Computed values

crystal  space group  theory  remark  result
LaCo₂Ga₉  P6/mmm  DFT (r2SCAN)  -  absorptive part of the interband relative permittivity at 0.5 eV 50; absorptive part of the interband relative permittivity at 0.75 eV 26; absorptive part of the interband relative permittivity at 1 eV 34; absorptive part of the interband relative permittivity at 1.25 eV 44; absorptive part of the interband relative permittivity at 1.5 eV 50; absorptive part of the interband relative permittivity at 2 eV 35
Sc3PtSi3  C2/m  DFT (r2SCAN)  -  bare Drude plasma energy 2.60 eV; smallest eigenvalue of the unscreened plasma frequency tensor 2.33 eV; energy of the lowest-lying plasmon 16.60 eV; solar absorptivity of the opaque material 49 %; daylight transmission at 10 nm thickness 29 %; spectral width of the hyperbolic regime 0.00 eV
La₂ZnZrO₆  R3̄  DFT (r2SCAN)  -  energy separation ΔE to the next valence band 0.05 eV
KTbCr₂O₈  P2₁2₁2₁  DFT (r2SCAN)  4f levels left out  dE_g/dP 16.9 meV/GPa; computed derivative of the band gap with respect to ln V -0.60 eV; computed dE_g^dir/d ln V -0.62 eV; bulk modulus 35.5 GPa
Sr₂CrZrO₆  I4/m  hybrid DFT (HSE06)  -  size of the largest magnetic moment inside any chromium atomic sphere 1.67 Bohr magnetons
Cs3Mn2Cl2F5  I4/mmm  r²SCAN+U  -  E(VB) − E(VB−1) in the spin channel of the valence-band maximum 0.00 eV
BiSeCl  Pnma  hybrid DFT (HSE06)  -  computed band gap 2.53 eV
TiV8Mo3  P3m1  DFT (r2SCAN)  -  R(450 nm) 60 %; R(550 nm) 61 %; R(633 nm) 62 %; R(650 nm) 62 %